When a surface N atom (bonded to 3 Si; 3.7 Å below the adsorbate-free surface's top heavy atom) beside intact adsorbed ZrCp(NMe2)3 on amorphous Si3N4 (NH2: 4.3 nm⁻², NH: 4.3 nm⁻²) (θ = 0.86 nm⁻²) is calculated with r2SCAN+rVV10 (remark: one small patch, and a learned potential made the glass; the surface is metastable, as it has a lower form; partly dissociated, with a bond stretched by over 18%; a bond of the surface opens), the smallest bonded N–Si distance is 1.73 angstrom and the distance from N to its farthest bonded Si neighbor is 1.81 angstrom.